DFT results

Calculations on the reaction Si3H8* → SiH3SiHSiH3* + H* on Si-terminated tetragonal MoSi2(112) precovered with 6.5 Br per nm² (1.24 nm² cell) with harmonic transition-state theory on RPBE//rev-vdW-DF2 (remark: the surface itself rearranges; the layer rearranges into a higher form than its reference, and a lower one may exist; the layer has a lower arrangement that the search missed) yield a log10(k_rev/s⁻¹) at 300 °C, per site at unit coverages of 2.1.
Calculations on a 4-atom In cluster on β-Si3N4(10-10) with 4.5 NH2 and 4.5 NH per nm² (no chemical reaction with the support) with r2SCAN+rVV10 (remark: this method missed its lab check; may include a change of the surface itself) yield an energy of the heaped or upright form relative to the flat-lying form of 0.62 eV.